DFT results

crystal & symmetry & method & transverse speed of sound in a polycrystal [km/s] & elastic Debye temperature [K] \\
\hline
Al$_{5}$PSb$_{4}$ & I$\bar{4}$ & DFT (PBEsol) & 2.812 & 310.1 \\
Ti$_{6}$SeO$_{5}$ & P$\bar{6}$2m & MACE-MPA-0 (machine-learned potential) & 2.831 & 430.3 \\
InAl3As2Sb2 & R3m & hybrid DFT (HSE06) & 2.762 & 303.2 \\
BaCa$_{3}$Si$_{8}$ & R32 & hybrid DFT (HSE06) & 3.172 & 374.1 \\